ZrHfS₃Se (space group P3m1), neutral zirconium self-interstitial, 24 atoms per supercell
functional: DFT (LDA)
calculated HOMO-LUMO energy gap ΔE_HL: 0.000 eV

BaTeO₃ (001) surface (space group P2₁/m), 20.3 Å thick film
functional: SCAN
ionization energy: 5.3 eV